First-principles data

Na3PS4 [I-43m, no. 217], uniaxially strained by +4.5% along [111]; PET-MAD-S 1.6+D3(BJ) (machine-learned potential); E_strain 0.858 meV atom⁻¹; uniaxial stress σ (positive in tension) 0.332 GPa
Fe3Co2Ni [Cmmm, no. 65], ε_biax = +3% in the (001) plane, all other strains zero; DFT-PBE (remark: doubtful); E_strain 21.05 meV atom⁻¹
SrPSe3 [P21/c], -0.75% biaxial strain in the (001) plane; DFT-PBE; E_strain 0.516 meV atom⁻¹; mean in-plane stress (negative in compression) -0.272 GPa
Rb3Ge3Br2ClI6 [Cm, no. 8], (001) biaxial strain, ε = +0.75%; MACE-MPA-0+D3(BJ) (machine-learned potential); E_strain 0.312 meV atom⁻¹; mean in-plane stress (negative in compression) 0.166 GPa